* GaN, Fᵢ defect, charge -1, atom: F with 6 Ga at 1.98 to 2.56 Å and 6 N at 2.31 to 2.43 Å, part of the defect: HSE06 ΔSCF on r²SCAN geometries (remark: such values missed their lab check, which had only other elements) F 1s core-level shift with respect to F_N in the +2 charge state -3.66 eV
* Si(100)-(2×1) with two F atoms per dimer, one at each end, F atom (bonded to Si of the surface; one of 2 alike) of reacted F2 (split into 2 × F (on Si)), θ = 0.85 nm⁻²: PBEsol ΔSCF on r²SCAN+rVV10 geometries (remark: not checked against measurements; other products may be lower) F 1s binding energy shift relative to F bonded to F in gas-phase F₂ -4.85 eV
* amorphous SiO2 with 4.1 OH per nm², F atom (in a molecule with no bond to the surface; bonded to Cl; accepting an H bond from O; one of 2 alike) of intact adsorbed ClF3, coverage 0.69 per nm²: PBEsol ΔSCF on r²SCAN+rVV10 geometries (remark: not checked against measurements; one small patch, and a learned potential made the glass; the surface is metastable, as it has a lower form) F 1s binding energy shift vs. Cl-bonded F in gaseous ClF₃ (F–Cl bond length 1.71 Å) -1.48 eV
* clean Ir(111), F atom (bonded to Ir of the surface; one of 2 alike) of the adsorbed product of the step WF5* → WF4* + F* (earlier: WF6 dissociates at its bond to F), θ = 0.98 nm⁻²: PBEsol ΔSCF on r²SCAN+rVV10 geometries (remark: not checked against measurements; the product may have lower forms) F 1s binding energy plus the adsorbate-free surface's work function minus the 1s binding energy of F bonded to W in gaseous WF₆ -5.79 eV
* bare Ge(100), with buckled dimers (p(2×2)), F atom (bonded to Ge of the surface; one of 2 alike) of reacted F2 (split into 2 × F (on Ge)), coverage 0.78 per nm²: PBEsol ΔSCF on r²SCAN+rVV10 geometries (remark: not checked against measurements; other products may be lower) F 1s binding energy shift relative to F bonded to F in gas-phase F₂ -8.11 eV
* ordered Hf₀.₅Zr₀.₅O₂ (Pc, #7), Al_Hf-F_O associate, polar orthorhombic phase, Hf and Zr in alternate (001) planes, charge 0, on the O site with 2 Hf at 2.04 to 2.13 Å and 1 Zr at 2.17 Å, atom: F with 1 Al at 1.99 Å, 1 Hf at 2.39 Å, 1 Zr at 2.44 Å and 1 O at 2.54 Å, part of the defect: HSE06 ΔSCF on r²SCAN geometries (remark: such values missed their lab check, which had only other elements) F 1s core-level shift with respect to F_O in the +1 charge state -0.87 eV
* ZrO₂(-111) (monoclinic, clean surface), F atom (bonded to 2 Zr of the surface) of reacted NF3 (split into NO (with O from the slab, with no bond to the surface) and 3 × F (on Zr)), θ = 0.75 nm⁻²: PBEsol ΔSCF on r²SCAN+rVV10 geometries (remark: not checked against measurements; other products may be lower) ΔEB(F 1s) relative to N-bonded F in NF₃ gas -4.72 eV
* α-Al₂O₃ (0001) (hydroxylated, bridging OH: 15.3 nm⁻²), F atom (in F3Sn; bonded to Sn; accepting an H bond from O; one of 3 alike) of reacted SnF4 (split into F3HOSn (with OH from the slab, on O) and F (on Al)), θ = 0.73 nm⁻²: HSE06 ΔSCF on r²SCAN+rVV10 geometries (remark: not checked against measurements; other products may be lower) ΔEB(F 1s) relative to Sn-bonded F in SnF₄ gas -3.60 eV